DFT results

compound; symmetry; functional; result; lab value
cubic V7Cu; Im-3m; MACE-MPA-0 (machine-learned potential); "polycrystalline shear modulus in the Voigt-Reuss-Hill approximation 50.32 GPa; Hill-averaged Young's modulus 137.1 GPa; C11 227.6 GPa; C12 134.3 GPa; C44 52.91 GPa; νH 0.362"; -
tetragonal WFe2ScN; P4/mmm; PET-OMat-S (machine-learned potential); "polycrystalline shear modulus in the Voigt-Reuss-Hill approximation 68.91 GPa; Hill-averaged Young's modulus 173.7 GPa; highest Γ-point phonon frequency of the simulation cell 727.8 cm-1; νH 0.260; longitudinal sound speed in the polycrystalline material 4.804 km/s; vt (polycrystal) 2.735 km/s"; -
tetragonal Li2BaSe2; I4/mmm; MACE-MPA-0 (machine-learned potential); "polycrystalline shear modulus in the Voigt-Reuss-Hill approximation 22.83 GPa; Hill-averaged Young's modulus 57.58 GPa; C11 92.01 GPa; C12 12.54 GPa; C13 20.47 GPa; C33 71.63 GPa"; -
tetragonal CaAuGaAl2; I4mm; PET-OMat-S (machine-learned potential); "polycrystalline shear modulus in the Voigt-Reuss-Hill approximation 36.40 GPa; Hill-averaged Young's modulus 93.63 GPa; C11 103.2 GPa; C12 48.63 GPa; C13 55.14 GPa; C33 141.9 GPa"; -
tetragonal Nb3Ru4Cu; I4/mmm; SevenNet-0 (machine-learned potential); "polycrystalline shear modulus in the Voigt-Reuss-Hill approximation 29.80 GPa; Hill-averaged Young's modulus 85.32 GPa; C11 263.4 GPa; C12 164.5 GPa; C13 195.0 GPa; C33 236.1 GPa"; -
tetragonal MgLa3Y2; P4/mmm; SevenNet-0 (machine-learned potential); "polycrystalline shear modulus in the Voigt-Reuss-Hill approximation 4.60 GPa; Hill-averaged Young's modulus 13.14 GPa; C11 32.50 GPa; C12 29.85 GPa; C13 27.87 GPa; C33 45.12 GPa"; -
trigonal SrIn2H2; P-3m1; PET-OMat-S (machine-learned potential); "polycrystalline shear modulus in the Voigt-Reuss-Hill approximation 22.73 GPa; Hill-averaged Young's modulus 55.84 GPa; C11 83.09 GPa; C12 37.71 GPa; C13 11.53 GPa; C33 45.44 GPa"; -
SrLaNi2N2; P-4m2; PET-OMat-S (machine-learned potential); "polycrystalline shear modulus in the Voigt-Reuss-Hill approximation 40.02 GPa; Hill-averaged Young's modulus 106.1 GPa; C11 210.4 GPa; C12 58.99 GPa; C13 61.54 GPa; C33 142.4 GPa"; -
monoclinic Sr2AuBiO6; C2/m; MACE-MPA-0+D3(BJ) (machine-learned potential); "polycrystalline shear modulus in the Voigt-Reuss-Hill approximation 29.16 GPa; Hill-averaged Young's modulus 78.36 GPa; νH 0.344; longitudinal sound speed in the polycrystalline material 4.078 km/s; vt (polycrystal) 1.991 km/s; θD from elastic constants 268.3 K"; -
MgTa2C; R3m; MACE-MPA-0 (machine-learned potential); "polycrystalline shear modulus in the Voigt-Reuss-Hill approximation 56.71 GPa; Hill-averaged Young's modulus 149.3 GPa; C11 256.6 GPa; C12 112.5 GPa; C13 78.14 GPa; C33 191.6 GPa"; -
Sc2PdCuAl4; Amm2; PET-MAD-S 1.6 (machine-learned potential); "polycrystalline shear modulus in the Voigt-Reuss-Hill approximation 60.01 GPa; Hill-averaged Young's modulus 148.8 GPa; νH 0.240; longitudinal sound speed in the polycrystalline material 6.205 km/s; vt (polycrystal) 3.631 km/s; θD from elastic constants 468.3 K"; -
tetragonal PbSi4C5; I-4m2; GFN1-xTB (tight binding); "polycrystalline shear modulus in the Voigt-Reuss-Hill approximation 115.9 GPa; Hill-averaged Young's modulus 286.9 GPa; C11 375.9 GPa; C12 51.54 GPa; C13 126.4 GPa"; -
Ca2Ga2O5; Fmmm; SevenNet-l3i5 (machine-learned potential); "polycrystalline shear modulus in the Voigt-Reuss-Hill approximation 53.46 GPa; Hill-averaged Young's modulus 139.2 GPa; highest Γ-point phonon frequency of the simulation cell 669.2 cm-1; νH 0.301; longitudinal sound speed in the polycrystalline material 6.566 km/s; vt (polycrystal) 3.501 km/s"; -
trigonal MgZn2S2Te; P3m1; PET-MAD-S 1.6+D3(BJ) (machine-learned potential); "polycrystalline shear modulus in the Voigt-Reuss-Hill approximation 25.32 GPa; Hill-averaged Young's modulus 66.58 GPa; C11 100.7 GPa; C12 41.32 GPa; C13 37.42 GPa; C33 105.4 GPa"; -
rhombohedral MgCN2; R-3m; r2SCAN; "polycrystalline shear modulus in the Voigt-Reuss-Hill approximation 27.92 GPa; Hill-averaged Young's modulus 77.12 GPa; C11 158.5 GPa; C12 46.40 GPa; C13 60.49 GPa"; -
tetragonal BeO; P4_2/mnm; r2SCAN; "polycrystalline shear modulus in the Voigt-Reuss-Hill approximation 138.2 GPa; Hill-averaged Young's modulus 339.7 GPa; C11 345.3 GPa; C12 135.5 GPa; C13 111.6 GPa"; "BeO (wurtzite, P63mc): shear modulus = 165.33 GPa (298 K, Hill average of single-crystal elastic constants, ultrasonic pulse); BeO (α, P63mc): Young's modulus = 386 GPa (99.5% BeO ceramic)"